Simulation summary

Tl2MnCoBr6 (space group P-3m1), +0.75% biaxial strain in the (0001) plane | PBEsol | magnetic moment 0.79 μB/atom
tetragonal YCd4BiO4 (yttrium cadmium bismuth oxide) (space group P4/mmm) | PBE | shear modulus (Hill average) 20.85 GPa | Young's modulus (Hill average) 56.85 GPa | elastic constant C11 99.55 GPa | elastic constant C12 81.12 GPa | elastic constant C13 46.05 GPa | elastic constant C33 89.63 GPa